Calculated properties

Nb6SnPb in Pm-3, Zn substituting for Sn, 1 in 4
functional: DFT (PBE)
remark: doubtful: the average over energy may be far from the value at the Fermi level itself, and can even change the other way
near-Fermi-level density of states (DOS, window half-width ≈ 0.4 eV): 1.090 states/eV per atom

cubic Laves phase HfW2
functional: optB86b-vdW
near-Fermi-level density of states (DOS, window half-width ≈ 0.4 eV): 0.451 states/eV per atom